| Compound | Space group | System | Theory | Result |
|---|---|---|---|---|
| PdSrF$_4$ | I4/mcm | - | r2SCAN meta-GGA | mean lattice thermal conductivity with one isotope of each element at 300 K by the Boltzmann equation in r2SCAN 5.39 W/(m K); share of the heat-carrying phonons' scattering that is by four-phonon collisions at 300 K by the Boltzmann equation in r2SCAN 10 % |
| TcP$_3$ | Pnma | - | r2SCAN meta-GGA | mean lattice thermal conductivity with one isotope of each element at 300 K by the Boltzmann equation in r2SCAN 27.91 W/(m K); share of the heat-carrying phonons' scattering that is by four-phonon collisions at 300 K by the Boltzmann equation in r2SCAN 2 % |
| TiCu$_2$K$_2$S$_4$ | P4$_2$/mcm | - | r2SCAN meta-GGA | mean lattice thermal conductivity with one isotope of each element at 300 K by the Boltzmann equation in r2SCAN 1.88 W/(m K); share of the heat-carrying phonons' scattering that is by four-phonon collisions at 300 K by the Boltzmann equation in r2SCAN 14 % |
| Cu$_2$Sr$_2$Li$_9$N$_5$ | Cmmm | temperature: 300 | r2SCAN meta-GGA | mean lattice thermal conductivity with one isotope of each element at 300 K by the Boltzmann equation in r2SCAN 6.76 W/(m K); share of the heat-carrying phonons' scattering that is by four-phonon collisions at 300 K by the Boltzmann equation in r2SCAN 13 %; free path beyond which half of the heat is carried at 300 K by the Boltzmann equation in r2SCAN 12.2 nm |
| wurtz-stannite CdLi$_2$GeO$_4$ | - | - | r2SCAN meta-GGA | mean lattice thermal conductivity with one isotope of each element at 300 K by the Boltzmann equation in r2SCAN 7.23 W/(m K); share of the heat-carrying phonons' scattering that is by four-phonon collisions at 300 K by the Boltzmann equation in r2SCAN 6 % |